Computed values

Calculations on melt-quenched amorphous Zr₀.₇₆Ba₀.₁₇Ti₀.₀₇O₁.₈₃ with r²SCAN+rVV10 (remark: a learned potential made the glass) yield a high-frequency dielectric constant of 4.40 and an ε(0) of 22.6.

With r²SCAN+rVV10, we obtain for melt-quenched amorphous Nb₀.₄₇Ti₀.₄₇Si₀.₀₆O₂.₂₃₅ (remark: a learned potential made the glass) a high-frequency dielectric constant of 4.92 and an ε(0) of 25.8.